DFT results

Formula  Space group  Case  Method  Remark  Result
Mg2CdN2  I4/mmm  lattice fixed to that of Mg2ZnN2  PBEsol+D3(BJ)  -  calculated Eg 0.00 eV
MgZnO2  R-3m  uniaxially strained by +0.8% along [0001]  PBEsol  -  energy difference ΔE with respect to the unstrained lattice 0.393 meV per atom; σ (uniaxial, tension positive) 2.199 GPa
Sr3CaO4  Pm-3m  +1% strain along [001], no Poisson relaxation  rigid-ion Morse (force field)  -  energy difference ΔE with respect to the unstrained lattice 0.897 meV per atom; σ (uniaxial, tension positive) 1.735 GPa
BrF5  Cmc21  -  r2SCAN+D3(BJ)-ATM  -  calculated minimum direct band gap 4.312 eV
MnRu2Sb  Fm-3m  -  TM  -  volume per atom 14.7 Å^3/atom
ZrNbSn  I4/mmm  -  HSE06  -  calculated Eg 0.00 eV
Pd2AuIn  P4/mmm  -  PBEsol  without LO-TO splitting  top zone-centre optical mode 187 cm^-1
CdZn2S3  P31m  -  r2SCAN+D3(BJ)  -  formation energy per atom -0.95 eV/atom
Sn2Hg2STe2Se  Pm  -  rVV10  -  DOS near EF (about ±0.2 eV) 0.385 states/eV per atom
ScWO4  Cmmm  -  r2SCAN  without LO-TO splitting  top zone-centre optical mode 838 cm^-1
TaCu3Zn2  P4/mmm  -  SG4  -  calculated Eg 0.00 eV
CdBiSbTe  R3m  -  HSE06  -  calculated minimum direct band gap 0.790 eV; hole eff. mass (directional harmonic avg.) 0.205 mₑ